Task: estimate the r2SCAN result for Zn2GeS4 [I-42m].
Answer: max. polar LO freq. 412 cm⁻¹

Task: estimate the r2SCAN result for Bi2Ni4Zr3Sb2 [I-42m].
Answer: max. polar LO freq. 249 cm⁻¹

Task: estimate the r2SCAN+U and HSE06 result for Ca2V(HPO4)2(PO4)·H2O [C2/c].
Answer: max. polar LO freq. 3617 cm⁻¹

Task: estimate the r2SCAN+U and HSE06 result for Fe2Ba3TeO9 [P63mc].
Answer: max. polar LO freq. 742 cm⁻¹

Q: What does r2SCAN and HSE06 give for Ba3NbO6 [P1]?
A: The max. polar LO freq. is 746 cm⁻¹.

Task: estimate the r2SCAN+U and HSE06 result for FeGe(BO3)2 [P-1].
Answer: max. polar LO freq. 1424 cm⁻¹

Q: What does r2SCAN and r2SCAN+rVV10 give for VCuRb2S4 [Fddd]?
A: The max. polar LO freq. is 498 cm⁻¹.

Task: estimate the r2SCAN result for Al2SrC2 [P-3m1].
Answer: max. polar LO freq. 704 cm⁻¹